With ωB97M-V//r2SCAN+rVV10, we obtain for (1-ethyl-1,4-cyclohexadiene)(ethylbenzene)ruthenium adsorbed on SiO$_2$ (amorphous, dried, strained exposed Si, 1.4 free OH/nm²) (lateral cell area: 1.45 nm²) (remark: not checked against measurements; a lower, reacted state exists; one patch of a glass that a learned potential made; the slab has a lower form) a molecular adsorption energy (negative if bound) of -1.12 eV.
With transition-state theory on optB88-vdW//r2SCAN+rVV10, we obtain for the reaction HfCp(NMe2)3 → Hf(C5H5)(NMe2)2* + NMe2* (HfCp(NMe2)3 = (cyclopentadienyl)tris(dimethylamido)hafnium) at a full inhibitor layer of aniline (bound by aniline → C6H6N* + ½ H2; 2.7 per nm²) on pristine W(110) (at a gas pressure of 10 Pa, in a 1.48 nm² simulation cell) (remark: not checked against measurements; a structure isn't fully relaxed; from a constrained structure, not a true saddle; with estimated vibrations) a log10 of the rate constant of the reaction from the adsorbed state in s⁻¹ (250 °C) of -26.7.
With transition-state theory on rev-vdW-DF2//r2SCAN+rVV10, we obtain for the reaction O-H* + Mo(NtBu)2(NMe2)2 → O-Mo(NtBu)(NHtBu)(NMe2)2* (Mo(NtBu)2(NMe2)2 = bis(tert-butylimido)bis(dimethylamido)molybdenum) on native-oxide model for ruthenium consisting of a disordered RuO$_2$ layer on Ru(0001) with 3.8 OH per square nanometre (at a gas pressure of 10 Pa, in a 1.57 nm² simulation cell) (remark: this method missed its lab check on sticking probabilities; a structure isn't fully relaxed; includes a change of the surface's moments; its electronic state is in doubt; one patch of a glass that a learned potential made; the product can fall back, so it assumes a further step that takes 1 s; with estimated vibrations) a log10 of the net rate per site in s⁻¹, ignoring competing reactions (150 °C) of -5.5, a log10 of the net rate per site in s⁻¹, ignoring competing reactions (250 °C) of -4.5, a log10 of the net rate per site in s⁻¹, ignoring competing reactions (350 °C) of -3.9 and a log10 of the net rate per site in s⁻¹, ignoring competing reactions (450 °C) of -5.0.
With r2SCAN+rVV10, we obtain for the reaction N-H* + MoO2Cl2 → N-MoOCl2(OH)* on θ-TaN(0001) with every next-layer N site taken by NH (lateral cell area: 0.89 nm²) a Bader charge of the reacting H atom at the transition state of 0.61 e, a Bader charge of the reacting Mo atom at the transition state of 2.26 e and a Bader charge of the reacting O atom at the transition state of -1.10 e.
With transition-state theory on r2SCAN+rVV10, we obtain for bis(ethylcyclopentadienyl)ruthenium adsorbed on a full inhibitor layer of (dimethylamino)trimethylsilane (bound by SiMe3(NMe2) → SiC5H14N* + ½ H2; 1.9 per nm²), less one molecule per cell, on pristine Cu(110) (at a gas pressure of 10 Pa, in a 1.08 nm² simulation cell) (remark: not checked against measurements; with estimated vibrations) a log10 of the equilibrium fractional coverage by the intact molecule, ignoring reactions (250 °C) of 0.0.
With transition-state theory on optB88-vdW//r2SCAN+rVV10, we obtain for the reaction [C6H6N]* + SiH3(NSi2H6) → NSi2H6* + [C6H6N]SiH3 at a full inhibitor layer of aniline (bound by aniline → C6H6N* + ½ H2; 4.5 per nm²) on pristine (100) surface of TiN (at a gas pressure of 10 Pa, in a 1.78 nm² simulation cell) (remark: not checked against measurements; a higher saddle may lie on the way; from a constrained structure, not a true saddle; its electronic state is in doubt; other bonds change too; the top may be a constrained point on the way into the layer; with estimated vibrations) a log10 of the rate constant of the reaction from the adsorbed state in s⁻¹ (250 °C) of -20.2.
With transition-state theory on rev-vdW-DF2//r2SCAN+rVV10, we obtain for the reaction MoOF4 → MoF4* + O* at a full inhibitor layer of acetic acid (bound by AcOH → C2H3O* + O* + ½ H2; 3.9 per nm²) on bare Mo(110) (1.54 nm² cell, gas at 10 Pa) (remark: not checked against measurements; no saddle was found; the product can fall back, so it assumes a further step that takes 1 s; the products lie above the transition state; with estimated vibrations) a log10 of the net rate per site in s⁻¹, ignoring competing reactions (250 °C) of -2.5, a log10 of the net rate per site in s⁻¹, ignoring competing reactions (400 °C) of -4.9 and a log10 of the net rate per site in s⁻¹, ignoring competing reactions (550 °C) of -6.4.
With transition-state theory on r2SCAN+rVV10, we obtain for the reaction Si-H* + Hf(NEtMe)4 → Si-Hf(NEtMe)3* + HNEtMe (Hf(NEtMe)4 = tetrakis(ethylmethylamido)hafnium) on (110) face of silicon in which every outermost atom carries one hydrogen atom (at a gas pressure of 10 Pa, in a 1.25 nm² simulation cell) (remark: this method missed its lab check on sticking probabilities; a higher saddle may lie on the way) a log10 of the reaction probability per collision (250 °C) of -7.6.
With optB88-vdW//r2SCAN+rVV10, we obtain for the reaction O-H* + Hf(NMe2)4 → O-Hf(NMe2)3* + HNMe2 (Hf(NMe2)4 = tetrakis(dimethylamido)hafnium) at a full inhibitor layer of HCOOH (bound by HCOOH + OH* → CHO2* + H2O; 6.7 per nm²), less one molecule per cell, on OH-terminated amorphous HfO$_2$ (6.7 OH nm⁻²) (lateral cell area: 1.19 nm²) (remark: not checked against measurements; one patch of a glass that a learned potential made; other bonds change too; the inhibitors move aside, over an unknown barrier) a reaction energy (from the separated reactants to the adsorbed products) of -1.46 eV and a reaction energy (from the separated reactants to the separated products) of -0.94 eV.
Calculations on tricarbonyl(trimethylenemethane)ruthenium adsorbed on Ge(100) (2×1) reconstructed surface with every dimer atom capped by one H (lateral cell area: 1.28 nm²) with transition-state theory on optB88-vdW//r2SCAN+rVV10 (remark: not checked against measurements) yield a log10 of the rate constant of molecular desorption in s⁻¹ (150 °C) of 11.9 and a log10 of the rate constant of molecular desorption in s⁻¹ (250 °C) of 12.9.
Calculations on the reaction [C8H17O3P]H* + HfCl4 → [C8H17O3P]HfCl3* + HCl at a full inhibitor layer of octylphosphonic acid (bound by OctPO3H2 + NH2* → PC8H18O3* + NH3; 4.3 per nm²) on amorphous Si$_3$N$_4$ with surface densities of 4.3 NH$_2$ and 4.3 NH per nm² (lateral cell area: 1.16 nm²) with rev-vdW-DF2//r2SCAN+rVV10 (remark: not checked against measurements; from a constrained structure, not a true saddle; its edge-sharing tetrahedra may be unusually reactive; one patch of a glass that a learned potential made; the slab has a lower form; the top may be a constrained point on the way into the layer) yield a transition-state energy (relative to the separated reactants) of 1.49 eV.
With r2SCAN+rVV10, we obtain for the reaction Ru(C5H5)* + H2 → RuH* + CpH on amorphous Ta$_2$O$_5$ (4.7 OH/nm²) after O-H* + RuCp2 → O-Ru(C$_5$H$_5$)* + CpH (lateral cell area: 1.27 nm²) (remark: not checked against measurements; from a constrained structure, not a true saddle; one patch of a glass that a learned potential made; the reference surface relaxed to a lower form; the slab has a lower form) a transition-state energy (relative to the separated reactants) of 0.27 eV.
With optB88-vdW//r2SCAN+rVV10, we obtain for tricarbonyl(2,3-dimethylbutadiene)ruthenium adsorbed on hydroxylated rutile SnO2(110), with 4.7 terminal OH and 4.7 bridging OH per nm² (1.29 nm² cell) (remark: not checked against measurements; sensitive to the slab's thickness) a molecular adsorption energy (negative if bound) of -0.78 eV.
With ωB97M-V//r2SCAN+rVV10, we obtain for the reaction Ru(CO)3(dmbd·H)* + H2 → RuH(CO)3(dmbd·H)* + H* (with that H on an atom that held the fragment) on amorphous WO3 with 4.1 OH per nm² (a model of tungsten's native oxide), carrying the product of O-H* + Ru(dmbd)(CO)3 → O-Ru(CO)3(dmbd·H)* (1.46 nm² cell) (remark: not checked against measurements; a product has no bond to the surface, and might desorb; one patch of a glass that a learned potential made; other bonds change too) a reaction energy (from the separated reactants to the adsorbed products) of -0.03 eV.
With optB88-vdW//r2SCAN+rVV10, we obtain for the reaction Si-H* + HfCp(NMe2)3 → Si-Hf(C5H5)(NMe2)2* + HNMe2 (HfCp(NMe2)3 = (cyclopentadienyl)tris(dimethylamido)hafnium) on H/4H-SiC(0001) (one H on every first-layer Si) (lateral cell area: 0.98 nm²) (remark: not checked against measurements; on the hexagonally stacked one of this polytype's two terraces) a reaction energy (from the separated reactants to the separated products) of 0.74 eV.
With transition-state theory on rev-vdW-DF2//r2SCAN+rVV10, we obtain for MoCl5 adsorbed on a full inhibitor layer of aniline (bound by aniline → C6H6N* + ½ H2; 3.3 per nm²), less one molecule per cell, on pristine Ru(10$\bar{1}$0) (at a gas pressure of 10 Pa, in a 0.92 nm² simulation cell) (remark: not checked against measurements; its electronic state is in doubt; r2SCAN+rVV10's magnetism here may be an artefact; with estimated vibrations) a log10 of the equilibrium fractional coverage by the intact molecule, ignoring reactions (400 °C) of 0.0.